Computed values

At the a collision-limit estimate on r2SCAN-D4//PBE0-D3(BJ) with Lindemann falloff level, the gas-phase reaction Al(C2H5)I2 → Al(C2H5)I + I (remark: not checked against measurements) shows a log₁₀ k_ub (s⁻¹), upper bound at T = 300 °C and p(N2) = 100 Pa of -12.8.
According to ωB97M-V/SMD//B3LYP-D4 with 12 explicit outer waters, the aqueous equilibrium [SiO(H2SiO4)(OH)2]²⁻ + H4SiO4 ⇌ [SiO(H2SiO4)(H3SiO4)(OH)]²⁻ + H2O (ligand, in any protonation state: silicate) (remark: not checked against measurements, and ωB97M-V/SMD's mean absolute error on binding constants is 1.8 log units) has a log10(K_eq) at T = 25 °C of 4.9 and a standard free energy of reaction (ΔG°_r, 25 °C) of -27.7 kJ/mol.